Task: estimate the r2SCAN result for a two-dimensional (2D) nanosheet of BN (P6̄m2) (3 layers).
Answer: effective mass of electrons 0.49 m_0

Task: estimate the MACE-MPA-0 (machine-learned potential) result for a neutral Hg-on-Bi antisite in K2Hg2BiSb (P-6m2) (24-atom cell, from the pure elements).
Answer: defect formation energy 0.2 eV

Task: estimate the BLYP result for the neutral point defect V_La in FeB-type LaSi (32-atom cell, Si-rich) (remark: doubtful: it includes the strain energy of another functional's geometry).
Answer: defect formation energy 0.7 eV

Task: estimate the WC result for a (110) slab of CoCuAl (I4mm) (6.0 Å film).
Answer: DOS within ~0.2 eV of EF 1.040 states/eV per atom, spin polarization near EF -54.20 % and max. atomic spin moment ms 0.963 μB